regular Si-O bond near the interface of orthorhombic Hf0.5Zr0.5O2(100) on amorphous SiO2, 0.6 Å into the amorphous SiO2 from interface 1, total charge 0, reaction: among the atoms of Si-O + HF, a step that breaks Hf-O, Hf-O, Si-O, Si-F and O-H and forms Hf-O, Hf-O, Si-F, Si-O and O-H
functional: HISS
remark: one path at one site in one model; may include a change elsewhere in the stack; not checked against measurements
reaction energy (negative = exothermic): 2.08 eV

the reaction SiOC(CF3)(CHC(CF3)(O))* → hfac* + Si* on Rh(211), hfac: hexafluoroacetylacetonate
functional: harmonic transition-state theory on rev-vdW-DF2
remark: this method missed its lab check on barriers; the barrier may be too low, as DFT didn't follow the whole path
log10 of the forward rate coefficient in s⁻¹ at 200 °C: 0.7
log10 of the forward rate coefficient in s⁻¹ at 300 °C: 2.8
log10 of the forward rate coefficient in s⁻¹ at 400 °C: 4.2
log₁₀(k_−1/s⁻¹), reverse step, per site with θ = 1 for each reacting adsorbate, T = 300 °C: 5.3

bare AlN(10-10), surface Al atom (bonded to 3 N, and to N of the adsorbate; 0.1 Å below the adsorbate-free surface's top heavy atom) beside reacted SiMe3(NMe2) (split into C4H12NSi (on Al and N) and CH3 (on Al)), coverage 1.08 per nm²
functional: r2SCAN ΔSCF on r2SCAN+rVV10 geometries
remark: its lab check passed, but had no case like this; other products may be lower
EB(Al 2p3/2) − EB(substrate Al 2p3/2): 0.10 eV
initial-state contribution to the substrate-referenced aluminum 2p3/2 binding-energy shift: -0.03 eV
core-hole screening contribution to the Al 2p3/2 BE shift relative to the substrate signal: 0.13 eV

vacuum-separated ZrO₂ (110) slab containing 5 cation layers and constructed from the monoclinic structure (space group P21/c), without adsorbed species
functional: r2SCAN+rVV10
remark: not checked against measurements
specific surface energy (mean of both faces): 1.9 J/m2
energy measured from that of the bulk P21/c monoclinic structure: 918.5 meV per cation
absolute value of the vacuum-level discontinuity across the film: 0.03 eV

aqueous-phase Si–N bond cleavage by H2O, aided by H₃PO₄, in the SiO_xN_y model cluster Si(OSiH₃)₂(NH₂)-NHSiH₃, plus 3 explicit H2O, etchant conc. 1 M, proceeding associatively
functional: ωB97M-V/SMD//B3LYP-D4
remark: this method missed its lab check; the change with temperature is unreliable; probably overstates the barrier, as another protonated group would leave first; ωB97M-V's Si-N barriers are far below those from measured etch rates
Gibbs energy of activation at 80 °C taken as the largest increase from the reactants or any preceding minimum: 44.6 kJ/mol
per-bond log10 TST rate (rate in s⁻¹) for 1 M etchant at T = 80 °C: 6.3
Gibbs energy of activation at 160 °C taken as the largest increase from the reactants or any preceding minimum: 51.6 kJ/mol
per-bond log10 TST rate (rate in s⁻¹) for 1 M etchant at T = 160 °C: 6.7

MnP-type NiSi, Mn_Ni defect
functional: r2SCAN
remark: not checked against measurements
V_rel: 1.8 Å3
local magnetic moment on the solute atom: 1.5 μ_B
change in total magnetic moment due to the defect: 1.3 μ_B
biaxial strain coefficient of the formation energy, (001) plane, tensile strain positive: 28 meV/%
strain coefficient of the formation energy for uniaxial stress along [100], tension positive: -17 meV/%

low-density amorphous structure of InGaZnO₄ at 5.53 grams per cubic centimetre, In atom (bonded to 4 O and 1 H; to 5 O without the defect; 1.90 Å from the defect) at an O vacancy holding one H (charge +1; as H on metal; the missing O was bonded to 1 In, 1 Ga and 1 Zn; nearest metals Zn at 1.9 Å, In at 2.1 Å, Ga at 2.7 Å, Zn at 3.4 Å and Zn at 3.4 Å)
functional: HSE06 on r2SCAN geometries
remark: such values missed their lab check, which had only other elements; a learned potential made the glass; includes a lasting rearrangement of the glass
C_Q (e²qQ/h) of ¹¹⁵In: -285 MHz

Si dangling bond (backed by three N) near the interface of SiO2 on Si3N4 (model 2), d_int = 2.3 Å (in a-Si₃N₄, from interface #1)
functional: HSE06
remark: one site in one model
M_tot (spin) for charge state +1: 0.00 μ_B
shortest bond length of the Si atom, to N, charge state +1: 1.686 angstrom
atomic charge of Si in the intrinsic atomic orbital basis, charge state +1: 1.56 e

an extra Ga atom in amorphous Si2N2O, mean over cells' lowest sites
functional: r2SCAN
remark: not checked against measurements; a learned potential made the glass; the guest binds to a flaw of the glass in some cells; an electronic state is unsure
donor level (0/+) above Ev: 2.17 eV

GeSi₃ in P-4m2, Rh_Ge defect, atomically ordered alloy
functional: HSE06
remark: this method missed its lab check on levels
emission linewidth at 300 K for electron capture by the +1 charge state: 0.22 eV

gas-phase oxidative addition Rh(hfac)(CO) + NH3 → RhH(hfac)(NH2)(CO), hfac: hexafluoroacetylacetonate
functional: PW6B95-D3(BJ)//ωB97X-D3(BJ)
remark: the same calculation in ωB97M-V missed its lab check on transition metals' reaction enthalpies
enthalpy change from reactants to products at 298 K: -26.3 kJ/mol

bixbyite In₂O₃, Oᵢ defect, charge +1, spin 1/2, about C1 symmetry, nucleus: In with 5 O at 2.07 to 2.20 Å, 2.92 Å from the atom with the most spin
functional: DD-PBE0 on HSE06 geometries
remark: the isotropic part lacks core polarization
isotropic hyperfine coupling constant a_iso for ¹¹⁵In: -3.79 MHz
anisotropic ¹¹⁵In hyperfine interaction constant b (A∥ = a + 2b): 1.80 MHz